Simulation summary

At the PET-OMAD-S (machine-learned potential) level, Ti$_{3}$ZnN (No. 194) shows a volume of 13.3 Å³/atom.
At the HSE06 level, CaPb$_{3}$O$_{2}$Po$_{2}$ (No. 74) shows a volume of 27.2 Å³/atom.
According to PBEsol, BaYAs (I4/mmm) has a volume of 29.8 Å³/atom.
At the SevenNet-0 (machine-learned potential) level, CeNiSb$_{2}$ (No. 129) shows a volume of 23.0 Å³/atom.